{"compound": "AgInO(SO4)", "space_group": "C2/c", "system": "(100) face, O-terminated, with O and AgInOS beneath, from the bulk band edges", "method": "r²SCAN", "ionization potential (IP) [eV]": 6.32}
{"compound": "(001) K2Ni(H2P2O7)2·2H2O surface", "space_group": "P-1", "system": "O-terminated, with H, O and HO beneath, from the bulk band edges", "method": "HSE", "ionization potential (IP) [eV]": 8.20}
{"compound": "(001) SbAs3Te6 surface", "space_group": "P2_1/m", "system": "Te-terminated, with Te and As beneath, from the bulk band edges", "method": "HSE", "ionization potential (IP) [eV]": 4.77}
{"compound": "Mg2HgZnSe4", "space_group": "I-42m", "system": "(102) surface, ending in Mg2HgZnSe4 over Mg2HgZnSe4, from the bulk band edges", "method": "HSE", "ionization potential (IP) [eV]": 6.49}
{"compound": "(110) NaGe3P3 surface", "space_group": "Pmc2_1", "system": "P-terminated, with Na beneath, from the bulk band edges", "method": "r²SCAN", "ionization potential (IP) [eV]": 4.84}
{"compound": "InGa3As4", "space_group": "P-43m", "system": "(210) surface, ending in In (out of InGa) over As, half a plane of Ga and As, from the bulk band edges", "method": "HSE", "ionization potential (IP) [eV]": 4.71}
{"compound": "MnPtF6", "space_group": "R-3", "system": "(10-11) surface, ending in half a plane of Mn over F, from the bulk band edges", "method": "r2SCAN+U", "ionization potential (IP) [eV]": 7.98}
{"compound": "(010) Ca4Ti3O10 surface", "space_group": "Pbca", "system": "terminated by 3 O, with 2 Ca beneath, from the bulk band edges", "method": "HSE", "ionization potential (IP) [eV]": 7.33}